Simulation summary

Calculations on zinc-blende GaAs (under uniaxial strain of -1.5% in the [111] direction) with revPBE yield an energy relative to the unstrained structure of 1.918 meV per atom and a uniaxial stress (+ tensile, − compressive) of -1.701 GPa. Calculations on orthorhombic Ba3Ti2ZrO9 in Cmmm, orthorhombic ((001) plane strained biaxially by -0.8%) with rigid-ion Morse (force field) yield an energy relative to the unstrained structure of 1.671 meV per atom and a mean in-plane stress (negative in compression) of -2.527 GPa. Calculations on CaCoO2 in P4/mmm (-0.8% uniaxial strain along [100]) with BLYP+U (remark: doubtful: it includes the strain energy of another functional's geometry) yield an energy relative to the unstrained structure of 2.969 meV per atom. Calculations on monoclinic WTiV2O8 in Pm, monoclinic (+3.6% shear deformation between [010] and [001]) with SevenNet-0 (machine-learned potential) yield an energy relative to the unstrained structure of 1.815 meV per atom and a τ of 1.592 GPa. Calculations on monoclinic CdZn2O3 in Cm, monoclinic (ε = +2.25% along [100], all other strain components zero) with PBE yield an energy relative to the unstrained structure of 2.714 meV per atom and a uniaxial stress (+ tensile, − compressive) of 3.523 GPa. Calculations on zinc-blende ZnSe in F-43m (+1.2% uniaxial strain along [110]) with Stillinger-Weber (force field) yield an energy relative to the unstrained structure of 0.776 meV per atom and a uniaxial stress (+ tensile, − compressive) of 0.938 GPa. Calculations on orthorhombic SnSiO4 in Cmmm, orthorhombic ((001) plane strained biaxially by -1%) with PBEsol yield an energy relative to the unstrained structure of 2.980 meV per atom and a mean in-plane stress (negative in compression) of -4.367 GPa. With PET-OMat-S (machine-learned potential), we obtain for hexagonal LaMn2Li3 in P6/mmm, hexagonal (under uniaxial strain of +2.4% in the [1-100] direction) an energy relative to the unstrained structure of 0.779 meV per atom and a uniaxial stress (+ tensile, − compressive) of 0.461 GPa. Calculations on rhombohedral ZnSnO3 in R3c, rhombohedral (under uniaxial strain of +1.5% in the [0001] direction) with PBE yield an energy relative to the unstrained structure of 1.354 meV per atom and a uniaxial stress (+ tensile, − compressive) of 2.688 GPa. With SevenNet-l3i5 (machine-learned potential), we obtain for hexagonal TaNbC2 in P-6m2, hexagonal ((0001) biaxial strain, ε∥ = +1.6%, ε⊥ = 0) an energy relative to the unstrained structure of 10.83 meV per atom and a mean in-plane stress (negative in compression) of 7.762 GPa. Calculations on MgCdPI in P3m1 (-1% biaxial strain in the (0001) plane) with PBE+D3(BJ) yield an energy relative to the unstrained structure of 1.988 meV per atom and a mean in-plane stress (negative in compression) of -1.067 GPa. Calculations on Ge3N4 in P31c (-2.25% uniaxial strain along [1-100], other dimensions held) with PET-OMAD-S (machine-learned potential) yield an energy relative to the unstrained structure of 5.819 meV per atom and a uniaxial stress (+ tensile, − compressive) of -6.667 GPa. With PET-OMat-S (machine-learned potential), we obtain for orthorhombic HfSi2O6 in C222, orthorhombic ((100) plane strained biaxially by -1.6%) an energy relative to the unstrained structure of 3.873 meV per atom and a mean in-plane stress (negative in compression) of -2.241 GPa. With PBE, we obtain for K3S2O in P3 (+1.6% biaxial strain in the (0001) plane, other dimensions held) an energy relative to the unstrained structure of 1.709 meV per atom and a mean in-plane stress (negative in compression) of 0.717 GPa. With PET-OMat-S (machine-learned potential), we obtain for monoclinic Ti4Nb4C5 in Cm, monoclinic ((001) plane strained biaxially by +2.4%) an energy relative to the unstrained structure of 17.15 meV per atom and a mean in-plane stress (negative in compression) of 8.539 GPa. Calculations on trigonal InAlSb2 in P3m1, trigonal ((0001) plane strained biaxially by -1.2%) with SevenNet-0 (machine-learned potential) yield an energy relative to the unstrained structure of 1.911 meV per atom and a mean in-plane stress (negative in compression) of -0.761 GPa. Calculations on monoclinic In2GaAlN4 in Cm, monoclinic ((001) plane strained biaxially by +1.6%) with GFN1-xTB (tight binding) yield an energy relative to the unstrained structure of 3.226 meV per atom and a mean in-plane stress (negative in compression) of 2.139 GPa. With PBE, we obtain for monoclinic Bi2Se3O10 in C2/c, monoclinic ((001) plane strained biaxially by -1.2%) an energy relative to the unstrained structure of 1.131 meV per atom and a mean in-plane stress (negative in compression) of -0.639 GPa. With PBEsol, we obtain for zinc-blende InAs in F-43m, cubic (under uniaxial strain of -2% in the [001] direction) an energy relative to the unstrained structure of 1.490 meV per atom and a uniaxial stress (+ tensile, − compressive) of -0.861 GPa. With EAM (force field), we obtain for tetragonal TiCo2Al2 in I4/mmm, tetragonal ((001) plane strained biaxially by -1%) an energy relative to the unstrained structure of 0.615 meV per atom and a mean in-plane stress (negative in compression) of -0.704 GPa. With PBEsol, we obtain for ReO3-type WO3 ((001) biaxial strain, ε∥ = +1%, ε⊥ = 0) an energy relative to the unstrained structure of 5.561 meV per atom and a mean in-plane stress (negative in compression) of 6.503 GPa. Calculations on MoRe6Co in P-6m2 (+3% biaxial strain in the (11-20) plane) with MACE-MPA-0 (machine-learned potential) yield an energy relative to the unstrained structure of 37.30 meV per atom and a mean in-plane stress (negative in compression) of 12.87 GPa. Calculations on a 2D form of WS2 (-2% in-plane biaxial strain) with PBEsol yield an energy relative to the unstrained structure of 14.37 meV per atom and a mean normal membrane stress (tension positive) of -4.193 N/m. Calculations on marcasite-type OsSb2 (ε = +2% along [100], all other strain components zero) with PET-OMat-S (machine-learned potential) yield an energy relative to the unstrained structure of 6.320 meV per atom and a uniaxial stress (+ tensile, − compressive) of 4.544 GPa.